Computed values

amorphous InGaZnO4 of low density (5.24 g/cm³), O atom (bonded to 3 Ga; 3.61 Å from the defect) at interstitial H (charge -1; as a hydroxyl; nearest metals In at 2.6 Å, Zn at 2.6 Å, Ga at 3.0 Å, Ga at 3.0 Å and Ga at 3.1 Å) by LAK on r²SCAN geometries (remark: such values missed their lab check; a learned potential made the glass; metals trap two of the electrons, and in HSE06 such forms are almost never as stable as charge +1) => NQCC C_Q for ¹⁷O 5.61 MHz